First-principles data

CH-covered Pt(111), surface cell area 1.29 nm² | rev-vdW-DF2 (remark: lies above a mixture of thinner and denser layers in rev-vdW-DF2) | electron work function at a surface coverage of 13.2 nm⁻² 3.30 eV | average Bader charge per adsorbate at a coverage of 13.2 nm⁻² -0.20 e
adlayer of N(CH3)3 on Al-terminated D023-ZrAl3(110), surface cell area 1.47 nm² | rev-vdW-DF2 | electron work function at a surface coverage of 0.7 nm⁻² 3.39 eV | average Bader charge per adsorbate at a coverage of 0.7 nm⁻² -0.11 e | electron work function at a surface coverage of 1.4 nm⁻² 2.75 eV | average Bader charge per adsorbate at a coverage of 1.4 nm⁻² -0.13 e | electron work function at a surface coverage of 2.0 nm⁻² 2.34 eV | average Bader charge per adsorbate at a coverage of 2.0 nm⁻² -0.14 e
adlayer of MoCp on Mo(111), surface cell area 1.55 nm² | rev-vdW-DF2 (remark: at best metastable in rev-vdW-DF2; a forced packing, past saturation; lies above a mixture of thinner and denser layers in rev-vdW-DF2) | electron work function at a surface coverage of 5.2 nm⁻² 3.14 eV | average Bader charge per adsorbate at a coverage of 5.2 nm⁻² -0.29 e
Ru(10$\bar{1}$1) with an adlayer of C atoms, surface cell area 0.93 nm² | rev-vdW-DF2 | electron work function at a surface coverage of 1.1 nm⁻² 5.26 eV | average Bader charge per adsorbate at a coverage of 1.1 nm⁻² -0.77 e | electron work function at a surface coverage of 4.3 nm⁻² 5.48 eV | average Bader charge per adsorbate at a coverage of 4.3 nm⁻² -0.73 e | electron work function at a surface coverage of 5.4 nm⁻² 5.50 eV | average Bader charge per adsorbate at a coverage of 5.4 nm⁻² -0.70 e
AlRh (space group Pm$\bar{3}$m), isolated 1.05 nm thick (110) slab, number of atomic layers N = 5 | r2SCAN (remark: this method missed its lab check on elements' work functions) | work function 4.91 eV
Os (space group P6$_3$/mmc), freestanding NW (wire axis ∥ [0001], D = 0.73 nm), periodic cell containing 13 atoms | RPBE on rescaled r²SCAN geometries (remark: this method missed its lab check on elements' work functions) | work function 4.56 eV
an adlayer of atomic C on Hf/N-terminated HfN(100), 1.03 nm² cell | rev-vdW-DF2 (remark: the program warned about an electronic state) | electron work function at a surface coverage of 1.0 nm⁻² 3.18 eV | average Bader charge per adsorbate at a coverage of 1.0 nm⁻² -0.72 e | electron work function at a surface coverage of 3.9 nm⁻² 4.51 eV | average Bader charge per adsorbate at a coverage of 3.9 nm⁻² -0.80 e | electron work function at a surface coverage of 5.8 nm⁻² 5.30 eV | average Bader charge per adsorbate at a coverage of 5.8 nm⁻² -0.80 e
(010) surface of NiSi (indexed in Pnma with b as the shortest axis), initially clean, following adsorption of 14.2 bromine atoms per nm², 1.13 nm² surface cell | rev-vdW-DF2//r²SCAN+rVV10 (remark: a rebuilt layer, which a real surface needn't reach; the starting surface has a lower form) | work function 5.75 eV | Φ(modified) − Φ(unmodified) 0.88 eV
Ir (space group Fm-3m), free-standing 0.68 nm thick (110) film, 5 atomic layers, with 9.5 O atoms/nm² adsorbed in an ordered layer on the top face | r2SCAN (remark: this method missed its lab check on elements' work functions) | electron work function W, mean of the top and bottom sides 6.12 eV
bare Ag(100) following chlorine adsorption, 6.0 × 10¹⁴ cm⁻² Cl added, 1.33 nm² surface cell | RPBE//r²SCAN+rVV10 (remark: r2SCAN+rVV10 missed its lab check on level shifts) | work function 5.73 eV | Φ(modified) − Φ(unmodified) 1.68 eV
Cu (space group Fm-3m), free-standing 0.21 nm thick (111) film, 1 atomic layer | r2SCAN (remark: this method missed its lab check on elements' work functions) | work function 4.90 eV
Zn on Mo(110) in pseudomorphic registry, 2 ML film | r²SCAN+rVV10 | work function 4.55 eV | minimum first-layer–substrate Mo distance 2.68 Å | net atomic charge from Bader analysis, per first-layer atom -0.08 e | magnitude of the Hirshfeld spin population N↑ − N↓ per atom in the top layer 0.00 μ_B